| Formula | Space group | System | Functional | Remark | Maximum zone-center phonon frequency (no LO-TO splitting) [1/cm] | experiment |
|---|---|---|---|---|---|---|
| InCoS₂ | P6₃/mmc, no. 194 | - | MACE-MPA-0 (machine-learned potential) | without LO-TO splitting | 285 | - |
| Ca₂NiAu₃Ga₄ | P4̄m2, no. 115 | - | PBEsol | without LO-TO splitting | 226 | - |
| HgSnSeTe | P3m1, no. 156 | - | rVV10 | without LO-TO splitting | 168 | - |
| TiNi₂Pd | P4/mmm, no. 123 | - | SevenNet-0 (machine-learned potential) | doubtful: it relaxed to a cell whose proportions differ from the given one's by over 8%; without LO-TO splitting | 238 | - |
| C2H3P | Cmc21 | - | vdW-DF3-opt2 | without LO-TO splitting | 2936 | - |
| Ir₂BC₃ | Fmm2, no. 42 | - | r²SCAN | doubtful: the cell isn't fully relaxed; without LO-TO splitting | 1294 | - |
| LaCoSiP | P4/nmm, no. 129 | - | HSE06 | without LO-TO splitting | 469 | - |
| hcp magnesium metal | P6₃/mmc, no. 194 | ε_biax = +3% in the (0001) plane | LDA | doubtful: the k-mesh, or the interpolation on it, may be too coarse; without LO-TO splitting | 255 | unstrained Mg (hcp, P63/mmc): highest zone-centre phonon 7.23 THz, or 241 cm⁻¹ (290 K, Γ3+ mode, from force-constant fit to measured phonon data) |